Computed values

At the r2SCAN level, P1 Sb1 Sc3 in Pmmn, #59 shows an elastic constant (C11) of 149 GPa, an elastic constant (C12) of 57.6 GPa, an elastic constant (C13) of 62.6 GPa, an elastic constant (C22) of 160 GPa, an elastic constant (C23) of 39.5 GPa and an elastic constant (C33) of 132 GPa.
At the r2SCAN level, Ba1 Nb1 O6 Rh1 in C2, #5 shows an elastic constant (C46) of 3.7 GPa.
At the r2SCAN level, Mn3 Pr2 S12 Sb4 in P-1, #2 shows an elastic constant (C45) of -4.2 GPa, an elastic constant (C46) of -2.2 GPa and an elastic constant (C56) of 0.6 GPa.
At the r2SCAN level, CoIrTe6 in R-3 (remark: elastically unstable) shows an elastic constant (C15) of 9.0 GPa.
At the r2SCAN level, C3 Ti1 V2 in C2/m, #12 shows an elastic constant (C44) of 229 GPa, an elastic constant (C55) of 230 GPa, an elastic constant (C66) of 217 GPa, an elastic constant (C15) of -21.7 GPa, an elastic constant (C25) of 19.8 GPa and an elastic constant (C35) of 1.0 GPa.
At the r2SCAN level, Ga5 Si1 Sr5 in P-6m2, #187 shows an elastic constant (C11) of 68.1 GPa, an elastic constant (C12) of 28.0 GPa, an elastic constant (C13) of 24.1 GPa, an elastic constant (C33) of 80.9 GPa and an elastic constant (C44) of 25.3 GPa.
According to r²SCAN+rVV10, C13H10N2O4 in P-1, #2 has an elastic constant (C44) of 8.5 GPa, an elastic constant (C55) of 5.1 GPa, an elastic constant (C66) of 3.3 GPa, an elastic constant (C14) of 1.2 GPa, an elastic constant (C15) of 1.3 GPa and an elastic constant (C16) of 0.7 GPa.
According to r²SCAN+rVV10, C8H9NO4S in P-1, #2 has an elastic constant (C45) of 0.3 GPa, an elastic constant (C46) of -4.5 GPa and an elastic constant (C56) of 2.2 GPa.
According to r²SCAN+rVV10, Ba2 Ge1 Te5 in Cm, #8 has an elastic constant (C44) of 8.7 GPa, an elastic constant (C55) of 1.9 GPa, an elastic constant (C66) of 13.0 GPa, an elastic constant (C15) of 4.0 GPa, an elastic constant (C25) of 0.9 GPa and an elastic constant (C35) of -1.5 GPa.
According to r2SCAN, Cu5 Pd1 Si2 in Immm, #71 has an elastic constant (C11) of 222 GPa, an elastic constant (C12) of 114 GPa, an elastic constant (C13) of 110 GPa, an elastic constant (C22) of 253 GPa, an elastic constant (C23) of 127 GPa and an elastic constant (C33) of 310 GPa.
According to r2SCAN, Ba1 Ga1 Sn2 in P21/m, #11 has an elastic constant (C44) of 30.8 GPa, an elastic constant (C55) of 17.1 GPa, an elastic constant (C66) of 16.8 GPa, an elastic constant (C15) of 1.8 GPa, an elastic constant (C25) of -1.4 GPa and an elastic constant (C35) of 2.3 GPa.
According to r2SCAN, Al2 Ni3 Ti1 in P-3m1, #164 has an elastic constant (C11) of 309 GPa, an elastic constant (C12) of 127 GPa, an elastic constant (C13) of 101 GPa, an elastic constant (C33) of 331 GPa, an elastic constant (C44) of 67.6 GPa and an elastic constant (C14) of 32.4 GPa.
According to r2SCAN, CaLa2Ga6 in P6/mmm has an elastic constant (C11) of 154 GPa, an elastic constant (C12) of 43.5 GPa, an elastic constant (C13) of 26.2 GPa, an elastic constant (C33) of 107 GPa and an elastic constant (C44) of 47.0 GPa.
According to r²SCAN+rVV10, CuC10N3H9Cl2 in C2, #5 has an elastic constant (C46) of 3.3 GPa.
At the r2SCAN level, Mg4 Sc1 Y3 in P4/mmm, #123 shows an elastic constant (C11) of 62.1 GPa, an elastic constant (C12) of 35.6 GPa, an elastic constant (C13) of 38.6 GPa, an elastic constant (C33) of 62.3 GPa, an elastic constant (C44) of 48.7 GPa and an elastic constant (C66) of 46.6 GPa.
According to r²SCAN+rVV10, Ag1 As1 K2 in Cmcm, #63 has an elastic constant (C44) of 23.3 GPa, an elastic constant (C55) of 8.4 GPa and an elastic constant (C66) of 7.0 GPa.
According to r2SCAN, Ag5 Ga5 Zn2 in C2/m, #12 has an elastic constant (C44) of 18.9 GPa, an elastic constant (C55) of 25.9 GPa, an elastic constant (C66) of 19.8 GPa, an elastic constant (C15) of -20.3 GPa, an elastic constant (C25) of -8.9 GPa and an elastic constant (C35) of -13.9 GPa.
According to r²SCAN+rVV10, AuSbS2 in C2/c has an elastic constant (C44) of 11.3 GPa, an elastic constant (C55) of 18.1 GPa, an elastic constant (C66) of 16.7 GPa, an elastic constant (C15) of -9.9 GPa, an elastic constant (C25) of -7.8 GPa and an elastic constant (C35) of 2.4 GPa.
At the r²SCAN+rVV10 level, C9H6O2 in P-1, #2 shows an elastic constant (C11) of 16.7 GPa, an elastic constant (C12) of 6.7 GPa, an elastic constant (C13) of 7.6 GPa, an elastic constant (C22) of 20.9 GPa, an elastic constant (C23) of 17.1 GPa and an elastic constant (C33) of 39.5 GPa.
According to r2SCAN, Al1 Cu7 Zn4 in P-1, #2 has an elastic constant (C11) of 205 GPa, an elastic constant (C12) of 117 GPa, an elastic constant (C13) of 89.6 GPa, an elastic constant (C22) of 232 GPa, an elastic constant (C23) of 69.8 GPa and an elastic constant (C33) of 254 GPa.
At the r2SCAN level, As2 Cd1 O7 Sr1 in P-1, #2 shows an elastic constant (C11) of 148 GPa, an elastic constant (C12) of 44.9 GPa, an elastic constant (C13) of 55.0 GPa, an elastic constant (C22) of 133 GPa, an elastic constant (C23) of 40.8 GPa and an elastic constant (C33) of 122 GPa.
According to r2SCAN, Bi2 Ca1 Hf1 O6 in R3, #146 has an elastic constant (C11) of 137 GPa, an elastic constant (C12) of 93.1 GPa, an elastic constant (C13) of 29.6 GPa, an elastic constant (C33) of 92.5 GPa, an elastic constant (C44) of 28.7 GPa and an elastic constant (C14) of 12.4 GPa.
According to r2SCAN, Cu1 Pt2 Zn5 in I4/mmm, #139 (remark: elastically unstable) has an elastic constant (C11) of 218 GPa, an elastic constant (C12) of 58.6 GPa, an elastic constant (C13) of 139 GPa, an elastic constant (C33) of 198 GPa, an elastic constant (C44) of 72.8 GPa and an elastic constant (C66) of -26.3 GPa.
At the r2SCAN level, MoCrC in P21/c shows an elastic constant (C44) of 115 GPa, an elastic constant (C55) of 136 GPa, an elastic constant (C66) of 131 GPa, an elastic constant (C15) of 50.9 GPa, an elastic constant (C25) of 38.8 GPa and an elastic constant (C35) of 46.6 GPa.
According to r2SCAN, B1 Cu2 Pd6 in Fm-3m, #225 has an elastic constant (C11) of 217 GPa, an elastic constant (C12) of 147 GPa and an elastic constant (C44) of 51.9 GPa.
According to r2SCAN, Co1 Ir4 Ru4 in I4/mmm, #139 has an elastic constant (C11) of 643 GPa, an elastic constant (C12) of 136 GPa, an elastic constant (C13) of 213 GPa, an elastic constant (C33) of 538 GPa, an elastic constant (C44) of 254 GPa and an elastic constant (C66) of 156 GPa.
According to r2SCAN, Co2 Hf3 Rh1 in P4/mmm, #123 has an elastic constant (C11) of 249 GPa, an elastic constant (C12) of 131 GPa, an elastic constant (C13) of 111 GPa, an elastic constant (C33) of 276 GPa, an elastic constant (C44) of 73.9 GPa and an elastic constant (C66) of 75.0 GPa.
At the r²SCAN+rVV10 level, Ca3As4 in Fdd2 shows an elastic constant (C44) of 31.9 GPa, an elastic constant (C55) of 23.9 GPa and an elastic constant (C66) of 33.3 GPa.
At the r2SCAN level, GeRuS in Pmn21 shows an elastic constant (C44) of 131 GPa, an elastic constant (C55) of 131 GPa and an elastic constant (C66) of 74.0 GPa.
According to r2SCAN, C3 Cr1 La2 Mo1 in Cm, #8 has an elastic constant (C11) of 203 GPa, an elastic constant (C12) of 104 GPa, an elastic constant (C13) of 70.6 GPa, an elastic constant (C22) of 170 GPa, an elastic constant (C23) of 48.0 GPa and an elastic constant (C33) of 237 GPa.
At the r²SCAN+rVV10 level, C16H28Co2N2O22P4 in P-1 shows an elastic constant (C44) of 12.7 GPa, an elastic constant (C55) of 15.9 GPa, an elastic constant (C66) of 20.8 GPa, an elastic constant (C14) of 8.0 GPa, an elastic constant (C15) of -8.8 GPa and an elastic constant (C16) of 9.6 GPa.
At the r²SCAN+rVV10 level, Cs1 Eu1 Se3 Zn1 in Cmcm, #63 shows an elastic constant (C11) of 54.8 GPa, an elastic constant (C12) of 17.1 GPa, an elastic constant (C13) of 9.4 GPa, an elastic constant (C22) of 32.5 GPa, an elastic constant (C23) of 11.6 GPa and an elastic constant (C33) of 68.3 GPa.